Within r²SCAN+D3(BJ), the (100) face of ZnP2 (zinc diphosphide) (Pna21) (18.4 Å film) is found to have a surface formation energy of 0.8 J m⁻².
Within GGA-PBEsol, the (001) face of KInGe2O6 (C2/c) (8.2 Å film) is found to have a surface formation energy of 1.1 J m⁻².
The (001) face of LaPtGa2 (Cmcm) (8.6 Å film) was studied in optB88-vdW (remark: doubtful: it includes the strain energy of another functional's geometry), where its surface formation energy equals 1.3 J m⁻².
Within r²SCAN+SOC, the (100) face of CuGe2As3 (Imm2) (7.9 Å film) is found to have a surface formation energy of 0.7 J m⁻².
Within optPBE-vdW, the (0001) face of MnAu3 (P63/mmc) (7.0 Å film) (remark: not the ground state; doubtful: it includes the strain energy of another functional's geometry) is found to have a surface formation energy of 0.9 J m⁻².
The (100) face of B5As3Sb2 (C2) (3.9 Å film) was studied in r²SCAN, where its surface formation energy equals 1.5 J m⁻².
Within HSEsol, the (010) surface of Cu2NiO3 (Pmmn) (4.7 Å film) (remark: not the ground state; doubtful: it includes the strain energy of another functional's geometry) is found to have a surface formation energy of 1.8 J m⁻².
Within BLYP, the (010) surface of Cs2Cd2SPo2 (C2/m) (7.1 Å film) (remark: doubtful: it includes the strain energy of another functional's geometry) is found to have a surface formation energy of 0.2 J m⁻².
The (11-20) face of MnNiSn (P63/mmc) (4.3 Å film) was studied in r²SCAN, where its surface formation energy equals 1.1 J m⁻².
The (010) surface of Pb4O2SBr2 (C2/m) (4.1 Å film) was studied in SevenNet-0 (machine-learned potential), where its surface formation energy equals 0.2 J m⁻².
The (100) surface of Rh3Sn4 (C2/m) (18.8 Å film) was studied in r²SCAN, where its surface formation energy equals 1.5 J m⁻².
Within GGA-PBEsol, the (11-20) face of Cu3Al (P3m1) (4.0 Å film) is found to have a surface formation energy of 1.7 J m⁻².
The (10-11) face of AlB2-type magnesium diboride (6.3 Å film) was studied in GGA-PBEsol, where its surface formation energy equals 2.1 J m⁻².
The (11-20) surface of Al4P2AsSb (P3m1) (8.0 Å film) was studied in HSE06, where its surface formation energy equals 0.6 J m⁻².
Within r²SCAN+rVV10, the (11-20) face of InAlPSb (R3m) (8.4 Å film) is found to have a surface formation energy of 0.5 J m⁻².
Within HSE06, the (100) face of SrPtGa3 (Cmcm) (9.4 Å film) (remark: doubtful: it includes the strain energy of another functional's geometry) is found to have a surface formation energy of 1.1 J m⁻².
Within HISS+SOC, the (100) face of BeTl2SiTe4 (I-42m) (8.3 Å film) (remark: doubtful: it includes the strain energy of another functional's geometry) is found to have a surface formation energy of 0.2 J m⁻².
The (11-20) face of CaZnGe (P63/mmc) (8.5 Å film) was studied in r²SCAN+rVV10, where its surface formation energy equals 1.3 J m⁻².
The (11-20) face of TaNb2WC4 (R3m) (4.7 Å film) was studied in r²SCAN, where its surface formation energy equals 3.2 J m⁻².
Within GGA-PBEsol, the (11-20) face of ScBN2 (P3m1) (9.1 Å film) is found to have a surface formation energy of -1.6 J m⁻².
Within r²SCAN, the (110) face of FeIr2Rh (Pmm2) (8.7 Å film) (remark: not the ground state; doubtful: it includes the strain energy of another functional's geometry) is found to have a surface formation energy of 2.2 J m⁻².
Within LDA, the (100) face of In4GaAs4Sb (I-4m2) (6.5 Å film) (remark: doubtful: it includes the strain energy of another functional's geometry) is found to have a surface formation energy of 0.7 J m⁻².
Within HSE06, the (110) surface of Ti3Ta2Ru4Co (P4mm) (8.6 Å film) (remark: doubtful: it includes the strain energy of another functional's geometry) is found to have a surface formation energy of 2.3 J m⁻².
Within EAM (force field), the (110) surface of PdAu8 (I4/mmm) (6.1 Å film) is found to have a surface formation energy of 1.0 J m⁻².